1. KY2CuBr8 (P-1): r²SCAN+rVV10 electron effective mass along c 0.50 m0, me* at 4° from a 23 m0
2. HfPt2Zn2 (Fddd): r2SCAN Hf 5d partial density of states at the Fermi level per eV per Hf atom 0.23, Pt 5d partial density of states at the Fermi level per eV per Pt atom 0.074, Zn 3d partial density of states at the Fermi level per eV per Zn atom 0.004
3. BiIn3Se6 (P2_1/m): r²SCAN+rVV10 average QTAIM atomic volume of Bi 23.6 Å³, average QTAIM atomic volume of In 18.1 Å³, average QTAIM atomic volume of Se 31.6 Å³
4. SrSO4 (P21/c): r²SCAN + spin-orbit coupling SOC-induced valence-band spin splitting 0.00 meV, valence-band spin-splitting coefficient α 0.00 eV Å, conduction-band spin splitting Δc 0.00 meV, linear spin-splitting coefficient of the conduction band 0.00 eV Å
5. Ra3TiTa2O9 (P-1): HSE06 calculated direct band gap 1.16 eV, calculated band gap in the presence of spin-orbit coupling 0.71 eV
6. Sr2Zn3Al4Sn (P-4m2): r2SCAN average QTAIM charge of Sr 1.33 e, average QTAIM charge of Zn -1.12 e, average QTAIM charge of Al 0.51 e, average QTAIM charge of Sn -1.32 e
7. SrNp4O12 (C2/m): r2SCAN density of states at the Fermi level with spin-orbit coupling 0.11 per eV per atom
8. Dy2CuB8O16 (P2_1/c): r²SCAN+U average QTAIM charge of Dy 2.32 e, average QTAIM charge of Cu 1.30 e, average QTAIM charge of B 2.44 e, average QTAIM charge of O -1.59 e
9. ordered FeGa0.25Al0.75 (Pmmm): r2SCAN Fe–Fe nearest-neighbor distance 2.61 Å, dNN(Ga–Al) 2.61 Å, dNN(Fe–Al) 2.62 Å
10. LiTlAl2Br8 (P-3): r²SCAN+rVV10 highest pure quadrupole resonance frequency of aluminum 0.117 MHz
11. Ba3PdP4 (Immm): r²SCAN+rVV10 5p orbital population per Ba atom (occupied states) 6.0, Ba 5p-band center vs. EF (occupied states) -13.74 eV, 4d orbital population per Pd atom (occupied states) 9.2, Pd 4d-band center vs. EF (occupied states) -3.59 eV, 3p orbital population per P atom (occupied states) 4.2, P 3p-band center vs. EF (occupied states) -3.00 eV
12. LiZnInF6 (P4_2nm): r²SCAN + spin-orbit coupling SOC-induced valence-band spin splitting 1 meV, conduction-band spin splitting Δc 0.00 meV
13. Mg3Rh5B2 (P4/mbm): r2SCAN Rh 4d partial density of states at the Fermi level per eV per Rh atom 0.37, B 2p partial density of states at the Fermi level per eV per B atom 0.15
14. Ti3Fe8Al (P3m1): r2SCAN Al atomic magnetic moment μ(Al) -0.14 μB
15. CsSm2Ag3Te5 (Cmcm): r²SCAN+rVV10 E_f -1.1 eV atom⁻¹
16. Zr2Cu2Zn (P4/mbm): r2SCAN average QTAIM atomic volume of Zr 15.0 Å³, average QTAIM atomic volume of Cu 17.8 Å³, average QTAIM atomic volume of Zn 18.8 Å³
17. La3NiGa5 (P-62m): r2SCAN absorptive part of the interband relative permittivity at 3 eV 16, absorptive part of the interband relative permittivity at 5 eV 7.0
18. BaAu2Te2 (Pnma): r²SCAN+rVV10 hole effective mass along b 0.22 m0, effective mass of holes in the a direction 1.3 m0, c-axis hole effective mass 2.0 m0
19. Tl3(SeO4)F (P-43m): r2SCAN density of states effective mass for electrons 0.35 m0, conduction band effective density of states Nc at room temperature 5.2e+18 cm^-3, splitting between the lowest and second-lowest conduction bands 1.45 eV, hole effective mass 1.3 m0, effective hole mass for density of states calculations 4.8 m0, valence band effective density of states Nv at room temperature 2.7e+20 cm^-3
20. C26H30Cu2N4O10 (P-1): r²SCAN+rVV10 shifted to the HSE06 gap RI (long-wavelength limit) 1.64, ε∞ 2.68, real part of the complex refractive index at 589 nm 1.66, zero-frequency electronic birefringence Δn(0) 0.176, Δn at 589 nm 0.184, Vd 43
21. ScZrAsP (P4/mmm): r2SCAN volume per atom 19 Å3/atom
22. Y2MgIr4Ge3 (P-4m2): r2SCAN bulk resistivity times mean free path along the axis where the product is largest 20.2 ×10⁻¹⁶ Ω m²
23. ScNi9Ge2 (P4/mmm): r2SCAN net magnetization 0.1 μB/atom
24. Cs2HgOH (P21/m): r²SCAN+rVV10 fraction of daylight transmitted by a 10-nm-thick film 91 %, spectral extent of optical hyperbolicity 0.59 eV, mean imaginary part of the interband dielectric function from 800 to 2500 nm 5.8